Calculated properties

| crystal | symmetry | system | functional | result |
|---|---|---|---|---|
| Au₄K₂AsP | P1 | - | GGA-PBEsol | average volume per atom 31.0 Å³ per atom |
| Ti6PtIn | Pm-3 | at 1.5 GPa | optB88-vdW | density of states within about 0.2 eV of the Fermi energy 1.256 states/eV per atom |
| GaAgSe₂O₈ | C2/m | - | HSE | unit-cell parameter a 8.295 Å; lattice parameter b 5.396 Å; c 7.592 Å; ρ_calc 4.531 g/cc; average nearest-neighbour interatomic distance 1.719 Å; lattice angle β of the conventional cell 88.96 degrees |
| In₂CuAg₂ | C2/m | (010) biaxial strain, ε = -1.5% | GGA-PBEsol | average volume per atom 17.8 Å³ per atom |